Computed values

r2SCAN+rVV10 gives an unsupported 6-cation-layer ZrO2 (001) slab cleaved from the monoclinic P21/c phase (with 2 adsorbed NH3 per face in a 27 Å² surface unit cell) (remark: not checked against measurements) an average bond length of surface NH2 bridging 2 metal atoms of 2.29 angstrom, an average Bader charge of surface NH2 bonded to 2 cations of -0.62 e, an avg. M–NH3 bond length (surface NH3, bound to 1 cation) of 2.47 angstrom, an average Bader charge of surface NH3 bonded to 1 cation of 0.04 e, an avg. bond length of surface O (CN = 2) of 2.04 angstrom and an average Bader charge on surface O atoms bonded to 2 cations of -1.29 e.
r2SCAN+rVV10 predicts that a slab model of the orthorhombic Pca21 Hf0.5Zr0.5O2 (100) surface (free-standing, 6 cation layers) (polar axis along c, alternating Hf and Zr planes, 1 NH3 adsorbed per 26 Å² surface cell on each side) (remark: not checked against measurements) has a mean metal–NH2 distance for NH2 bonded to 2 metal atoms at the negative polar face of 2.24 angstrom, a mean Bader charge of μ_2-NH2 on the face at the negative end of the polarization of -0.57 e, an average bond length d_avg of O coordinated to 2 metal atoms at the surface with negative polarization charge of 2.01 angstrom, a mean net atomic charge from Bader analysis for oxygen bonded to 2 cations on the face at the negative end of the polarisation of -1.26 e, an average bond length d_avg of O coordinated to 3 metal atoms at the surface with negative polarization charge of 2.15 angstrom and a mean net atomic charge from Bader analysis for oxygen bonded to 3 cations on the face at the negative end of the polarisation of -1.35 e.
r2SCAN+rVV10 predicts that a free-standing (110) film of 6 cation layers cut from tetragonal (P42/nmc) HfO2 (indexed on a 3.6 × 3.6 × 5.2 Å cell, with 1 NH3 taken up on each face per 26 Å² cell) (remark: not checked against measurements; the film left that phase as it relaxed, and what it became depends on the search) has an average bond length of surface NH2 bridging 2 metal atoms of 2.24 angstrom, an average Bader charge of surface NH2 bonded to 2 cations of -0.58 e, an avg. bond length of surface O (CN = 2) of 2.00 angstrom, an average Bader charge on surface O atoms bonded to 2 cations of -1.26 e, an avg. bond length of surface O (CN = 3) of 2.10 angstrom and an average Bader charge on surface O atoms bonded to 3 cations of -1.32 e.